Simulation summary

With r²SCAN+rVV10, we obtain for Fe4Ni in R-3m a density of states within about 0.2 eV of the Fermi energy of 0.838 states/eV per atom, a spin polarisation in the vicinity of the Fermi level of -68.59 % and a maximum local spin moment of 2.926 μB. Calculations on the (101) surface of Sr2Sb2Te in I4/mmm (4.2 Å film) with HISS (remark: doubtful: it includes the strain energy of another functional's geometry) yield a γ_surf of 0.3 J m⁻². Calculations on trigonal Co2AuCu3Sn6 in P312 with DFT (PBEsol) yield a heat of formation of -0.1 eV atom⁻¹. Calculations on tetragonal Ta5Nb2 in I4/mmm with r2SCAN meta-GGA yield a unit-cell parameter a of 3.301 Å, a lattice parameter c of 23.16 Å, a ρ_calc of 14.35 g cm⁻³, an avg. NN distance r_NN of 2.858 Å and a minimum atomic pair distance r_min of 2.852 Å. Calculations on monoclinic Sr2IrAuIn4 in Pm with r2SCAN meta-GGA yield a V/N of 25 Å3/atom. With HSE06 hybrid DFT, we obtain for Ge on the Al site in tetragonal PtCu2Al in I-4m2 (1 in 8) (remark: doubtful: it includes the strain energy of another functional's geometry) a substitutional energy of 1.2 eV. Calculations on TiPt2Cu in I4/mmm with MACE-MPA-0 (machine-learned potential) yield a V/N of 15 Å3/atom. Calculations on Pb substituting for Al (next to 6 Al, 4 Co and 4 Ni) in RuCoNiAl3 in P4mm (1 in 12) with AM05 yield a density of states within about 0.4 eV of the Fermi energy of 0.486 states/eV per atom, a spin polarisation in the vicinity of the Fermi level of 0.49 %, a total spin magnetic moment of the cell of 0.437 μB and a maximum local spin moment of 0.139 μB. With r²SCAN+SOC, we obtain for a neutral Zr vacancy (site 1 of 3) in monoclinic Zr5C4N in C2/m (30-atom cell) a density of states within about 0.4 eV of the Fermi energy of 0.306 states/eV per atom. With r2SCAN meta-GGA, we obtain for Be2HgZnSe4 in Cm a theoretical band gap of 0.9 eV. With r2SCAN meta-GGA, we obtain for neutral H in an interstitial position in orthorhombic Zr3TiN4 in Cmmm (32-atom cell) a displacement d_max of the most displaced host atom of 0.146 Å. With HSE06 hybrid DFT, we obtain for a nanosheet of monoclinic PdTeO3 in P21/m (2 layers) a theoretical min. direct gap of 2.776 eV and a harmonic mean of the directional hole effective masses of 1.393 m0. Calculations on monoclinic Mo2S3Te in P2/m with PET-OMat-S+D3(BJ) (machine-learned potential) yield a shear modulus (VRH average) of 31.96 GPa, a Hill Young's modulus E_H of 80.61 GPa and a polycrystalline Poisson's ratio ν (Hill average) of 0.261. Calculations on tetragonal U2Pd2In in P4/mbm with PET-OMat-S (machine-learned potential) (remark: doubtful: it relaxed to a cell whose proportions differ from the given one's by over 8%) yield a V/N of 22 Å3/atom. Calculations on tetragonal AgCuSb in P4/nmm with r2SCAN meta-GGA yield a density of states within about 0.4 eV of the Fermi energy of 0.302 states/eV per atom. Calculations on monoclinic TaV5C6 in C2/m with DFT (PBEsol) yield a density of states within about 0.4 eV of the Fermi energy of 0.532 states/eV per atom, a shear modulus (VRH average) of 220.8 GPa, a Hill Young's modulus E_H of 540.2 GPa, a polycrystalline Poisson's ratio ν (Hill average) of 0.223, a polycrystalline longitudinal sound velocity of 8.983 km/s and an isotropic aggregate V_S of 5.362 km/s.